Simulation summary

Within r2SCAN meta-GGA, Sn₆Cu₄AuCo (P-3m1) is found to have a formation energy of 0.01 eV/atom. Within r2SCAN meta-GGA, Ir₃FeMn₄ (I4/mmm) is found to have an elastic constant C13 of 138.3 GPa, an elastic constant C33 of 271.9 GPa, an elastic constant C44 of 120.5 GPa, a largest spin moment on one atom of 3.627 μB, a Poisson's ratio (Hill average) of 0.264 and a longitudinal speed of sound in a polycrystal of 4.823 km/s.